DFT results

Formula  Space group  Case  Theory  Result
ytterbium ruthenium boride (YbRu3B2)  P6/mmm, No. 191  (11-20) slab, top layer half a layer of Ru, then YbRuB2  r²SCAN  magnetic moment within the atomic spheres of the uppermost Yb atoms 0.41 μ_B
Sc2Al  P63/mmc  (10-10) surface, ending in half a plane of Sc over ScAl  r²SCAN  magnetic moment within the atomic spheres of the uppermost Sc atoms 0.22 μ_B
goethite (FeO(OH))  -  (100) slab, top layer O, then H  r2SCAN+U  magnetic moment within the atomic spheres of the uppermost Fe atoms 3.84 μ_B
MgNi2O3(O2)  Cmcm  (021) surface, ending in half a plane of Ni over half a plane of Mg, half a plane of O, half a plane of O, half a plane of O, half a plane of O, half a plane of Mg, half a plane of Ni and O  r²SCAN  magnetic moment within the atomic spheres of the uppermost Ni atoms 0.99 μ_B; magnetic moment within the atomic spheres of the uppermost O atoms 0.14 μ_B
rutile-like CoC4N6  -  (110) slab, top layer N, then 2 C  r²SCAN  magnetic moment within the atomic spheres of the uppermost Co atoms 2.53 μ_B
sodium iron oxide (Na4Fe2O5)  P2_1/c, No. 14  (10-2) slab, top layer O, then Na2FeO  r2SCAN+U  magnetic moment within the atomic spheres of the uppermost Fe atoms 3.47 μ_B
GdNiIn2  Cmcm  (010) surface, ending in Gd over 2 In  r²SCAN  magnetic moment within the atomic spheres of the uppermost Gd atoms 7.13 μ_B
vanadium telluride (VTe4)  P4/mcc, No. 124  (110) slab, top layer Te, then Te and V  r2SCAN+rVV10  magnetic moment within the atomic spheres of the uppermost V atoms 1.80 μ_B